Simulation summary

compound & case & functional & remark & Bader charge q of the indium atom [e] & summed ligand Bader charge [e] & outward relaxation of the In atom [Å] & shortest bond distance from the In atom to the surface [Å] & number of unbroken bonds between the In atom and the surface \\
\hline
(01-12) surface of InF3 & top In atom (originally bonded to 6 F) carrying 1 NMe3, A = 1.17 nm² per surface cell & r2SCAN+rVV10 & a state may be metastable & 2.15 & 0.22 & 0.23 & 2.04 & 5 \\